Compound; System; Functional; Remark; Electric quadrupole coupling constant C_Q of the O-17 nucleus [MHz]
low-density a-InGaZnO4 model with ρ = 4.75 g·cm⁻³; O atom (bonded to 2 In, 1 Ga and 1 Zn at 1.85 to 2.48 Å), sample 6, generated by quenching, no defect introduced; LAK on r2SCAN geometries; "such values missed their lab check; a learned potential made the glass"; 2.77